Simulation summary

aqueous conversion of [VF(H2O)5]²⁺ (octahedral, triplet) to [VF(H2O)6]²⁺ (capped trigonal prismatic, triplet), balanced by liquid water by ωB97M-V/SMD//B3LYP-D4 with no outer waters (remark: not checked against measurements) -> standard free energy change ΔG° at 25 °C 33.5 kJ/mol
the aqueous conversion of [Ge(C6H5O7)(OH)2(H2O)]⁻ (octahedral, singlet, ligand bound by 1 alcohol O and 2 carboxyl O, protonated at carboxyl O) to [Ge(C6H5O7)(OH)2]⁻ (square pyramidal, singlet, ligand bound by 1 alcohol O and 2 carboxyl O, protonated at carboxyl O), balanced by liquid water; ligand, in any protonation state: citrate by LC-ωPBE-D3(BJ)/SMD//B3LYP-D4 with no outer waters (remark: not checked against measurements) -> standard free energy change ΔG° at 25 °C 5.6 kJ/mol
aqueous conversion of [NbOF4(H2O)]⁻ (distorted octahedral, singlet) to [NbOF4]⁻ (square pyramidal, singlet), balanced by liquid water by LC-ωPBE-D3(BJ)/SMD//B3LYP-D4 with no outer waters (remark: not checked against measurements) -> standard free energy change ΔG° at 25 °C 5.0 kJ/mol
aqueous conversion of [FeCl3(H2O)3] (distorted octahedral, sextet) to [FeCl3(H2O)2] (trigonal bipyramidal, sextet), balanced by liquid water by PBE0-D3(BJ)/SMD//B3LYP-D4 with no outer waters (remark: not checked against measurements) -> standard free energy change ΔG° at 25 °C 3.4 kJ/mol
aqueous conversion of [Ba(OH)(H2O)7]⁺ (distorted dodecahedral, singlet) to [Ba(OH)(H2O)6]⁺ (capped octahedral, singlet), balanced by liquid water by ωB97M-V/SMD//B3LYP-D4 with no outer waters (remark: not checked against measurements) -> standard free energy change ΔG° at 25 °C 2.4 kJ/mol
aqueous conversion of [Fe(C4H5O4)(OH)(H2O)4]⁺ (octahedral, sextet, ligand bound by 1 carboxyl O, protonated at carboxyl O) to [Fe(C4H4O4)(H2O)4]⁺ (octahedral, sextet, ligand bound by 2 carboxyl O), balanced by liquid water; ligand, in any protonation state: succinate by LC-ωPBE-D3(BJ)/SMD//B3LYP-D4 with no outer waters (remark: not checked against measurements) -> standard free energy change ΔG° at 25 °C 12.3 kJ/mol
aqueous conversion of [WO2(HPO4)(H2PO4)(OH)(H2O)]²⁻ (distorted octahedral, singlet, ligand bound by 2 phosphoryl O, protonated at phosphoryl O ×3) to [WO2(H2PO4)(PO4)(H2O)]²⁻ (octahedral, singlet, ligand bound by 3 phosphoryl O, protonated at phosphoryl O ×2), balanced by liquid water; ligand, in any protonation state: phosphate by LC-ωPBE-D3(BJ)/SMD//B3LYP-D4 with no outer waters (remark: not checked against measurements) -> standard free energy change ΔG° at 25 °C 15.6 kJ/mol
aqueous conversion of [Nb(O2)3(H2O)]⁻ (roughly capped octahedral, singlet, ligand bound by 6 O) to [Nb(O2)3(H2O)2]⁻ (dodecahedral, singlet, ligand bound by 6 O), balanced by liquid water; ligand, in any protonation state: peroxide by ωB97M-V/SMD//B3LYP-D4 with no outer waters (remark: not checked against measurements) -> standard free energy change ΔG° at 25 °C 6.5 kJ/mol